Formula & Case & Functional & Remark & Binding energy (positive if bound) relative to interstitial H 5.0 Å into the Al0.25Ga0.75N (Fermi level at the VBM of GaN) [eV] \\
\hline
a Ga vacancy with added H near the interface of pseudomorphic Al0.25Ga0.75N on GaN(0001) & 4.2 Å into the Al0.25Ga0.75N from interface 1, the Ga face, (0001), of GaN against Al0.25Ga0.75N & r²SCAN & one site in one model; the defect moves or rebonds away from this site; a broken-symmetry spin state; not checked against measurements & 2.20 \\